Task: estimate the r2SCAN meta-GGA result for MoO3 (space group Pc).
Answer: out-of-plane (⊥ ab) electron effective mass m* 0.97 m0, b-axis electron effective mass 1.4 m0 and effective electron mass in the a direction 1.8 m0

Q: What does r2SCAN meta-GGA give for SrAgO2 (space group C2/m, no. 12)?
A: The effective electron mass m*e (∥ [101]) is 0.46 m0, the b-axis electron effective mass is 0.51 m0 and the electron m* at 26° relative to the c axis is 6.6 m0.

Task: estimate the r2SCAN+rVV10 result for AuAlS2 (space group Cmme, no. 67).
Answer: b-axis electron effective mass 0.22 m0, effective electron mass in the a direction 0.50 m0 and electron effective mass me* along the c direction 1.4 m0

Task: estimate the r2SCAN+rVV10 result for GeF2 (space group P212121).
Answer: b-axis electron effective mass 0.73 m0, electron effective mass me* along the c direction 1.3 m0 and effective electron mass in the a direction 1.7 m0

Q: What does r2SCAN meta-GGA give for Ba2Pb(AsO4)2 (space group R-3m, no. 166)?
A: The effective mass of electrons in the (001) plane is 1.0 m0 and the electron effective mass me* along the c direction is 0.86 m0.

Q: What does r2SCAN+rVV10 give for KTlPu2Cl8 (space group P2/m, no. 10)?
A: The effective electron mass in the a direction is 9.6 m0 and the b-axis electron effective mass is 12 m0.

Q: What does r2SCAN+rVV10 give for BaCaZnAs2 (space group Cmc2_1, no. 36)?
A: The effective electron mass in the a direction is 0.15 m0, the electron effective mass me* along the c direction is 0.65 m0 and the b-axis electron effective mass is 1.0 m0.

Q: What does r2SCAN meta-GGA give for BaCaCuO3 (space group C2/m, no. 12)?
A: The b-axis electron effective mass is 0.70 m0 and the electron effective mass perpendicular to the bc plane is 5.9 m0.

Task: estimate the r2SCAN meta-GGA result for Ba3ZrF10 (space group Cmcm, no. 63).
Answer: electron effective mass me* along the c direction 9.0 m0, b-axis electron effective mass 27 m0 and effective electron mass in the a direction 42 m0

Task: estimate the r2SCAN+rVV10 result for KBeInF4 (space group P2_1/m, no. 11).
Answer: b-axis electron effective mass 0.13 m0 and effective electron mass in the a direction 2.0 m0

Q: What does r2SCAN+U give for Na2CrMoO4 (space group P2/m, no. 10)?
A: The b-axis electron effective mass is 1.1 m0, the effective mass mn* for electrons 12° away from [10−1] is 2.0 m0 and the effective mass mn* for electrons 10° away from [101] is 2.8 m0.

Task: estimate the r2SCAN+rVV10 result for Pb4Te3I2 (space group C2/m, no. 12).
Answer: out-of-plane (⊥ ab) electron effective mass m* 0.22 m0, b-axis electron effective mass 0.24 m0 and effective electron mass in the a direction 0.65 m0

Q: What does r2SCAN+rVV10 give for Ge4As2Te7 (space group R-3m)?
A: The effective mass of electrons in the (001) plane is 0.11 m0 and the electron effective mass me* along the c direction is 0.66 m0.

Q: What does r2SCAN+rVV10 give for Rb2TiSb2 (space group Ibam, no. 72)?
A: The electron effective mass me* along the c direction is 1.5 m0, the effective electron mass in the a direction is 4.6 m0 and the b-axis electron effective mass is 10 m0.

Task: estimate the r2SCAN+rVV10 result for Cs2EuH4 (space group I4/mmm, no. 139).
Answer: effective mass of electrons in the (001) plane 0.47 m0

Task: estimate the r2SCAN+U+rVV10 result for CuFe2Cl6 (space group Cc, no. 9).
Answer: electron effective mass m* along a direction tilted 3° from the reciprocal axis a* 30 m0 and b-axis electron effective mass 40 m0

Task: estimate the r2SCAN+rVV10 result for Ba4OSe3 (space group Pmm2, no. 25).
Answer: effective electron mass in the a direction 0.32 m0, b-axis electron effective mass 0.36 m0 and electron effective mass me* along the c direction 1.4 m0

Task: estimate the r2SCAN+rVV10 result for C15H6F4INO (space group P2_1, no. 4).
Answer: effective electron mass in the a direction 2.0 m0

Q: What does r2SCAN meta-GGA give for Pb2Cu7(AsO4)6 (space group P-1, no. 2)?
A: The effective mass mn* for electrons 11° away from [110] is 4.8 m0, the electron m* at 12° relative to the c axis is 14 m0 and the electron effective mass me* at 25° from a is 21 m0.

Q: What does r2SCAN+rVV10 give for Rb3CeY2S6 (space group C2/m, no. 12)?
A: The b-axis electron effective mass is 0.69 m0, the electron effective mass m* along a direction tilted 6° from the reciprocal axis a* is 0.70 m0 and the electron m* at 6° relative to the c axis is 0.75 m0.

Task: estimate the r2SCAN+rVV10 result for PrTbH2Br4 (space group P-6m2, no. 187).
Answer: effective mass of electrons in the (001) plane 2.7 m0 and electron effective mass me* along the c direction 3.5 m0

Q: What does r2SCAN+rVV10 give for KZnAs (space group P6_3/mmc, no. 194)?
A: The effective mass of electrons in the (001) plane is 0.074 m0 and the electron effective mass me* along the c direction is 0.34 m0.

Task: estimate the r2SCAN meta-GGA result for BaCaSiO4 (space group P2_1/m, no. 11).
Answer: b-axis electron effective mass 0.49 m0, electron m* at 2° relative to the c axis 0.66 m0 and electron effective mass m* along a direction tilted 2° from the reciprocal axis a* 0.74 m0

Q: What does r2SCAN+rVV10 give for C2H8Br2N2Zn (space group Ima2, no. 46)?
A: The electron effective mass me* along the c direction is 0.71 m0, the effective electron mass in the a direction is 0.81 m0 and the b-axis electron effective mass is 2.0 m0.